Simulation summary

amorphous InGaZnO4, Ga atom (bonded to 4 O; 2.93 Å from the defect) at interstitial H (charge -1; as a hydroxyl; nearest metals Ga at 2.4 Å, Ga at 2.5 Å, Ga at 2.7 Å, In at 2.8 Å and Ga at 2.9 Å) / LAK on r2SCAN geometries (remark: such values missed their lab check; a learned potential made the glass; it may ionize in a larger cell; metals trap two of the electrons, and in HSE06 such forms are almost never as stable as charge +1) / ⁷¹Ga QCC (C_Q) 14.2 MHz
Ga2O3 in the amorphous phase, Ga atom (bonded to 5 O; 3.92 Å from the defect) at an O vacancy (charge 0; the missing O was bonded to 4 Ga; nearest metals Ga at 1.5 Å, Ga at 1.8 Å, Ga at 2.3 Å, Ga at 2.3 Å and Ga at 3.4 Å) / HSE06 on r2SCAN geometries (remark: such values missed their lab check; a learned potential made the glass) / ⁷¹Ga QCC (C_Q) 17.9 MHz